compound & system & theory & remark & result \\
\hline
amorphous HfO2 with 6.7×10¹⁴ OH/cm² & reaction O-H* + HfI4 → O-HfI3* + HI at a full inhibitor layer of butanethiol (bound by BuSH + OH* → C4H9S* + H2O; 3.3 per nm²), less one molecule per cell,, A = 1.19 nm² per cell & HSE06-D3(BJ)//r²SCAN+rVV10 & not checked against measurements; one patch of a glass that a learned potential made & adsorbed-product state energy with respect to the isolated reactants -1.31 eV \\
reaction Rh(CH3NC(CH2)NCH3)* → Rh* + CH3NC(CH2)NCH3* on Si-terminated MnP-type RhSi(011) (axes b < a < c) & - & rev-vdW-DF2 & this method puts whole depositions too far uphill & reaction energy E_rxn, non-interacting separate adsorbates 0.74 eV \\
surface step CH2CHCHCH* + O* → CH2CHCHC* + OH* on the (10-11) face of ruthenium & - & r²SCAN+rVV10//rev-vdW-DF2 & not checked against measurements & reaction energy E_rxn, non-interacting separate adsorbates -0.15 eV \\
the reaction HCOOH* → COOH* + H* on Cu(111) & - & RPBE//rev-vdW-DF2 & not checked against measurements & reaction energy E_rxn, non-interacting separate adsorbates 0.58 eV \\